Computed values

Calculations on an O atom (bonded to C, and to Ga of the surface; O-C 1.25 Å, O-surface Ga 1.98 Å) of intact adsorbed Mo(CO)6 on clean β-Ga2O3(010) surface (areal coverage of 0.73 per square nanometer) with HSE06 ΔSCF on r²SCAN+rVV10 geometries (remark: not checked against measurements; the surface is metastable, as it has a lower form) yield a core-level O 1s binding-energy shift relative to O bonded to C in gaseous hexacarbonylmolybdenum of -1.66 eV.
With ωB97M-V//ωB97X-D3(BJ), we obtain for gaseous WO2(NEt2)2 (name: bis(diethylamido)dioxotungsten) a ΔE for cation relaxation from the neutral equilibrium structure of -0.26 eV.
With DFT-HSE06, we obtain for a substitutional titanium impurity at the aluminum site (Ti_Al) in ordered In0.5Al0.5P in P-4m2 (remark: this method missed its lab check on levels) a ZPL position for electron capture by a center of charge +1 of 1.61 eV, a reorganisation energy λ for electron capture by a centre of charge +1 of 0.20 eV, a mean energy of the phonons coupled to electron capture by a center of charge +1 of 41 meV, a lower bound on the Huang–Rhys factor S for electron capture in charge state +1 of 5.0, a classical electron capture barrier ΔEb (initial charge +1) of 2.41 eV and an Eem (radiative e⁻ capture, initial charge +1) of 1.40 eV.
With DFT-r2SCAN, we obtain for a Zn atom (bonded to 4 O; 3.97 Å from the defect) at an O vacancy holding one H (charge +1; as H on metal; the missing O was bonded to 2 In and 1 Zn; nearest metals Zn at 1.8 Å, In at 2.0 Å, In at 2.3 Å, In at 3.2 Å and Zn at 3.5 Å) in a-InZnO (In:Zn = 1:2) (remark: not checked against measurements; a learned potential made the glass; without the cell's charged background, about 0.2 eV higher per unit of positive charge; with the core hole its sign may differ) a Zn 1s binding energy shift in the initial-state approximation, relative to the Zn mean in the pristine film of 0.06 eV and a change in the atom's initial-state Zn 1s binding energy on introducing the defect of -0.12 eV.
Calculations on a Ga atom (bonded to 4 O; 3.80 Å from the defect) at an O vacancy (charge 0; the missing O was bonded to 1 In, 1 Ga and 1 Zn; nearest metals Zn at 1.6 Å, Ga at 1.6 Å, In at 2.2 Å, Ga at 3.2 Å and Ga at 3.7 Å) in non-crystalline In–Ga–Zn oxide with [In]:[Ga]:[Zn] = 3:2:1 with HSE06 on r²SCAN geometries (remark: such values missed their lab check; a learned potential made the glass) yield a gallium-71 quadrupolar coupling C_Q of -18.0 MHz.
Calculations on the lithium–titanium complex (Li_Al–Ti_Al) in 2H-AlN (charge 0, spin 1/2, about Cs symmetry, nucleus: N with 3 Al at 1.89 Å and 1 Li at 2.34 Å, with the most spin) with DFT-HSE06 yield a ¹⁴N Fermi contact hyperfine constant of 21.5 MHz, a ¹⁴N anisotropic hyperfine constant b (A∥ = a + 2b) of 34.9 MHz, a CQ(¹⁴N) of 5.48 MHz, an EFG asymmetry parameter η of 0.00, a Voronoi spin population of the atom of 0.748 electrons and a site-projected net spin of s character (PAW sphere) of 0.017 electrons.
Calculations on the elementary step Al(CH3)2ClF(ads) + ZrF3(ads) → Zr(CH3)F3(ads) + Al(CH3)ClF(ads) on Al-terminated D0_23 ZrAl3(110) with r²SCAN+rVV10//rev-vdW-DF2 (remark: this method puts whole depositions too far uphill) yield a surface reaction energy ΔE, each adsorbate in its own cell of -0.90 eV.
Calculations on the band of the Mo-Cl stretch of Cl bonded to Mo (one mode per cell) at the reacting site before the step O-H* + O-MoO2Cl* → (O)2MoO2* + HCl (earlier: MoO2Cl2 binds at O-H and loses Cl as HCl) on hydroxylated m-HfO2(001) surface at a bridging OH coverage of 7.6 nm⁻² (cell area 1.1 nm²) with r²SCAN+rVV10 (remark: less sure, as it couples to atoms that were held) yield a weight of the assigned motion in the band of 79 %.
With RPBE, we obtain for a supported bismuth cluster of 4 atoms on uncovered CoSi2(111) (Si-Co-Si trilayer-terminated) (before reaction with the surface) (remark: the same calculation in r2SCAN+rVV10 missed its lab check; a larger cell may hold a lower, longer shape) an energy change on going from the flat-lying to the heaped or upright form of 0.94 eV.
With PBEsol ΔSCF on r²SCAN+rVV10 geometries, we obtain for a surface Zn atom (bonded to 3 O, and to Cl of the adsorbate; 1.3 Å below the adsorbate-free surface's top heavy atom; one of 2 alike) beside reacted AlCl3 (split into AlCl2 (on O and Zn) and Cl (on Zn)) on hydroxylated (0001) slab of wurtzite ZnO (bridging OH: 5.6 nm⁻²) (areal coverage of 0.92 per square nanometer) (remark: its lab check passed, but had no case like this; the slab has an unscreened polarization field; the slab's own field lowers the top's lines by roughly 0.2 eV against the substrate's; other products may be lower) a zinc 2p3/2 core-electron binding energy shift (ΔCEBE) from the same level in the substrate of 0.37 eV.
With optB88-vdW//rev-vdW-DF2, we obtain for atomic H on Al–Ni-terminated NiAl(110) in the presence of 11.0 preadsorbed H per nm² (surface cell area 1.64 nm²) (remark: the same calculation in rev-vdW-DF2 missed its lab check on clean surfaces; the clean surface's cell may differ in width) a change in adsorption energy relative to the clean surface (positive = weaker binding) of 0.25 eV.
With RPBE//r²SCAN+rVV10, we obtain for the etch reaction MgO(s) + 2 iPrOH(g) → Mg(OiPr)2(g) + H2O(g) of bulk solid phase of MgO in Fm-3m (remark: only r2SCAN+rVV10 has a lab check's verdict) an energy change of the overall reaction per etched atom of 2.37 eV.
With DFT-PBEsol, we obtain for the band of the symmetric N-H stretch of weakly hydrogen-bonded NH2 bonded to Si (4 modes per cell) at the reacting site before the step N-H* + HfCl4 → N-HfCl3* + HCl on β-Si3N4(0001) covered with NH2 (6.0 nm⁻²) and NH (6.0 nm⁻²) (cell area 1.5 nm²) (remark: not checked against measurements) an IR intensity per cell with the field normal to the surface of 9.7 km/mol.
With DFT-r2SCAN, we obtain for a Ga atom (bonded to 4 O at 1.82 to 1.95 Å) in a-InGaO (In:Ga = 1:5) (melt-quench model no. 4, without defects) (remark: such values missed their lab check; a learned potential made the glass) a gallium-71 quadrupolar coupling C_Q of 26.8 MHz and an EFG asymmetry parameter η of 0.62.
Calculations on an O atom (bonded to 3 In and 1 Zn; 3.09 Å from the defect) at interstitial H (charge -1; as a hydroxyl; nearest metals Zn at 2.5 Å, In at 2.7 Å, In at 2.9 Å, In at 2.9 Å and In at 3.1 Å) in a-InZnO (In:Zn = 5:1) with HSE06 on r²SCAN geometries (remark: such values missed their lab check; a learned potential made the glass; it may ionize in a larger cell; metals trap two of the electrons, and in HSE06 such forms are almost never as stable as charge +1; includes a lasting rearrangement of the glass) yield an electric quadrupole coupling constant C_Q of the O-17 nucleus of -1.88 MHz.
Calculations on a C atom (bonded to H and 2 C) of intact adsorbed hexafluoroacetylacetone (enol) on bare GaAs (110) substrate (areal coverage of 0.74 per square nanometer) with HSE06 ΔSCF on r²SCAN+rVV10 geometries (remark: its lab check passed, but had no case like this) yield a C 1s core ionization energy (relative to the vacuum level of the surface with no adsorbate, calibrated using one experimental peak) of 289.03 eV.
With DFT-HSE06, we obtain for the titanium–hydrogen complex (Ti_Hf–H_i) in ordered Hf0.5Zr0.5O2 in Pc (polar orthorhombic phase, Hf and Zr in alternate (001) planes, charge -3, spin 1, about C1 symmetry, nucleus: Hf with 7 O at 2.04 to 2.28 Å, 3.53 Å from the atom with the most spin) (remark: hardly checked against measurements for such a metal; the isotropic part lacks core polarization) a ¹⁷⁷Hf Fermi contact hyperfine interaction of 2.37 MHz and an axial part (A∥ − A_iso)/2 of the ¹⁷⁷Hf hyperfine tensor of 0.13 MHz.
With TASK, we obtain for a near-interface O vacancy complexed with 2 H atoms at a-SiO2/β-Ga2O3(-201) (1.0 Å on the β-Ga2O3 side of interface 1) (remark: one site in one model; the passivant doesn't stay bonded at the defect; its depth differs with its charge; the same calculation in HSE06 missed its lab check) an E(+2/0) − EV(β-Ga2O3) of 2.71 eV.
With PBEsol on HSE06 geometries, we obtain for Pt on Si's site in 4H-SiC in P63mc (4H polytype, charge +1, spin 1/2, on the hexagonal site of Si, about Cs symmetry, nucleus: Si with 4 C at 1.86 to 1.88 Å, 3.15 Å from the atom with the most spin) a Voronoi spin population of the atom of 0.016 electrons.
Calculations on a C atom (bonded to 3 H and C; one of 6 alike) of intact adsorbed W(NtBu)2(NMe2)2 on clean Ir(111) surface (areal coverage of 0.63 per square nanometer) with r²SCAN+rVV10 yield a C–H bond length of 1.09 Å, an interatomic distance between bonded C atoms of 1.53 Å and a z − z(top heavy atom of the adsorbate-free surface) of 5.0 Å.
Calculations on an O atom (bonded to 3 In and 1 Ga; 3.78 Å from the defect) at an O vacancy holding one H (charge +1; as H on metal; the missing O was bonded to 2 In and 1 Ga; nearest metals Ga at 1.9 Å, In at 2.3 Å, In at 2.6 Å, In at 3.2 Å and In at 3.4 Å) in a-InGaO (In:Ga = 2:1) with DFT-r2SCAN (remark: such values missed their lab check; a learned potential made the glass) yield an electric quadrupole coupling constant C_Q of the O-17 nucleus of -3.47 MHz and an EFG asymmetry parameter η of 0.86.
With r²SCAN+rVV10, we obtain for NaCl-type ZnO with 8.33% Li and 8.33% Sc substitution on the cation sublattice (relaxed lattice parameters and positions (zero stress), one Zn40Li4Sc4O48 SQS, no configurational averaging) (remark: the same calculation in HSE06 missed its lab check) a calculated band gap (counting any defect levels) of 2.08 eV.
Calculations on Ta on Hf's site near the interface of amorphous HfO2 on amorphous SiO2 (0.1 Å into the amorphous HfO2 from interface 2, at a site bonded to 7 O) with DFT-r2SCAN (remark: one site in one model; a metastable level in HSE06; the glass itself may hold the carrier; includes a wider rearrangement of the stack; not converged with the cell's size; the same calculation in HSE06 missed its lab check) yield a -1/-2 CTL referenced to the VBM of amorphous HfO2 of 3.98 eV and a -2/-3 CTL referenced to the VBM of amorphous HfO2 of 3.84 eV.
Calculations on a top Al atom (originally bonded to 6 F) carrying 1 Br (the surface has 1 F fewer) on α-AlF3(01-12) at its sixfold-coordinated site (1.92 nm² surface cell) with r²SCAN+rVV10 yield a net Bader charge on the Al atom of 2.62 e, an outward relaxation of the Al atom of -0.01 Å, a shortest bond distance from the Al atom to the surface of 1.83 Å and a number of bonds still linking the Al atom to the surface of 5.